Within HSE06, a neutral Cu interstitial defect (Cuᵢ) in SnGe₄O₉ in C2 (28-atom supercell, referenced to the pure elements) (remark: doubtful: it includes the strain energy of another functional's geometry) is found to have a formation enthalpy of 1.89 eV.
Within rVV10, a neutral Te interstitial (Teᵢ) in ZrTaSe₂Te₂ in P3̄m1 (24-atom supercell, referenced to the pure elements) is found to have a formation enthalpy of 2.28 eV.
A neutral Pd vacancy (V_{Pd}) (9-fold site) in MgZrPd in P31m (27-atom supercell, referenced to the pure elements) was studied in HSE06 (remark: doubtful: it includes the strain energy of another functional's geometry), where its formation enthalpy equals 3.07 eV.
Within r²SCAN, a neutral H interstitial defect (Hᵢ) in MgZr₉In₂ in P4/mmm (24-atom supercell, referenced to the pure elements) is found to have a formation enthalpy of -0.86 eV.